DFT results

We ran r2SCAN on tetragonal Ag3AuBa2Ga4 (P-4m2, #115) and found that its 400–700 nm absorption cross section per volume of a sphere in water in the small-particle limit is 28 μm²/μm³ and its 700–1350 nm absorption cross section per volume of a sphere in water in the small-particle limit is 4.4 μm²/μm³.

We ran HSE06 on rhombohedral Br8Co2RbSb (R-3, #148) and found that its theoretical minimum direct band gap is 3.30 eV and its theoretical E_gap with SO coupling is 3.16 eV.

We ran r2SCAN on Pt5SiBi (P4/mmm) and found that its ε1 at 633 nm is 2.6 and its ε2 at 633 nm is 34.

We ran r2SCAN on CaYAu4Zn2 (P4/mmm) and found that its minimum Au–Zn interatomic distance is 2.93 Å, its minimum Y–Au interatomic distance is 2.93 Å and its minimum Ca–Au interatomic distance is 2.94 Å.